Calculated properties

Task: estimate the r2SCAN meta-GGA result for neutral V_Te in Ag3Te in Pm-3m, #221 (32-site supercell, μ_Ag at the Ag-rich limit) (remark: doubtful).
Answer: E_form 1.17 eV

Task: estimate the SCAN+rVV10 result for neutral V_Na in Bi2LaLi2Na in C2/m, #12 (supercell size: 24 atoms, reference: pure elements) (remark: doubtful: it includes the strain energy of another functional's geometry).
Answer: E_form 1.14 eV